Simulation summary

## InCrO3 (space group R-3), neutral In-on-Cr antisite, 40-atom cell
hybrid DFT (HSE06) results
computed widest gap in the density of states around EF: 3.357 eV
computed energy separation between the highest filled and lowest empty states: 3.357 eV
net magnetic moment of the simulation cell (spin only): 21 μ_B
largest local magnetic moment (spin contribution): 2.883 μ_B